PBEsol run on Al2CoTi(11-20) slab (space group R3m, no. 160), slab thickness = 8.5 Å finished: γ_surf = 1.4 J m-2
LDA run on InZnScY(110) slab (space group F-43m, no. 216), slab thickness = 5.0 Å finished: electronic DOS in a window of about ±0.2 eV centered on the Fermi energy = 1.582 states/eV per atom
PBEsol+D3(BJ) run on GeSi3C3Sn (space group C2, no. 5), neutral C-site vacancy (VC) (site 4 of 4), 32-atom supercell, referenced to the pure elements (remark: doubtful: it includes the strain energy of another functional's geometry) finished: formation energy E_f = 2.2 eV
SOGGA run on NiPt8La3 (space group R-3m, no. 166), Y at the La position (YLa) (20-fold site), 1-in-12 replacement (remark: doubtful: it includes the strain energy of another functional's geometry) finished: substitutional energy = 0.4 eV
PBEsol run on Zn3NiZr4 (space group P4/mmm, no. 123) finished: wavenumber of the lowest-lying optical phonon at the Brillouin zone centre (negative if imaginary) = 60.54 cm⁻¹
HSE12 run on CuTiGe (space group I4/mmm), (001) surface, 13.0 Å film finished: E_vac − E_F = 3.5 eV
rev-vdW-DF2 run on N2SI2 (space group P21/c, no. 14), nanosheet, 2 ML finished: CBM depth below vacuum = 4.2 eV
HSE06 run on ScPdCuSn (space group F-43m), (110) surface, 6.8 Å film (remark: doubtful: it includes the strain energy of another functional's geometry) finished: γ_surf = 1.3 J m-2